ordered Cd0.5Zn0.5Ge2O5 (space group Amm2, no. 38) by MACE-MPA-0 (machine-learned potential) -> lowest ω_opt(Γ) (< 0 if imaginary) 75.31 1/cm
cubic ZnS, under +3.6% shear between [001] and [110] by r2SCAN -> lowest ω_opt(Γ) (< 0 if imaginary) 269.0 1/cm, one-third of the trace of the high-frequency dielectric tensor 5.440, static refractive index n(0) averaged over directions 2.332; vs measured: unstrained ZnS (sphalerite, F-43m): refractive index 2.35 (at 589 nm); unstrained ZnS (zincblende, F-43m): electronic permittivity 5
Hf2N2Te (space group P-3m1, no. 164) by SevenNet-0 (machine-learned potential) -> lowest ω_opt(Γ) (< 0 if imaginary) 78.20 1/cm
Hg4Se3Te (space group Pmm2) by LDA -> lowest ω_opt(Γ) (< 0 if imaginary) 17.29 1/cm
ordered CdSe0.5Te0.5 (space group R3m, no. 160) by PBEsol+D3(BJ) -> lowest ω_opt(Γ) (< 0 if imaginary) 24.70 1/cm
SrSnO3 (space group Imma, no. 74), (001) biaxial strain, ε = -1.5% by PET-OMat-S (machine-learned potential) -> lowest ω_opt(Γ) (< 0 if imaginary) 79.76 1/cm
Sb2SeTe2, freestanding sheet, in-plane strain: +1.5%, biaxial by LDA -> lowest ω_opt(Γ) (< 0 if imaginary) 50.86 1/cm
ordered SnS1.5Se0.5 (space group P3m1, no. 156), at p = 0.5 GPa by PBE+D3(BJ) -> lowest ω_opt(Γ) (< 0 if imaginary) 31.40 1/cm
ordered AlTe0.5Se0.5 (space group P63mc, no. 186) by LDA -> lowest ω_opt(Γ) (< 0 if imaginary) 18.42 1/cm
ordered Sn0.5Ge0.5Se0.5Te0.5 (space group Pmm2, no. 25), (001) biaxial strain, ε = +0.75% by LDA -> lowest ω_opt(Γ) (< 0 if imaginary) 17.20 1/cm
CaPbTi2O6 (space group Pmm2, no. 25) by SevenNet-0 (machine-learned potential) (remark: doubtful: it relaxed to a cell whose proportions differ from the given one's by over 8%) -> lowest ω_opt(Γ) (< 0 if imaginary) 76.32 1/cm
Sn5Si3 (space group P-43m) by PBE -> lowest ω_opt(Γ) (< 0 if imaginary) 51.41 1/cm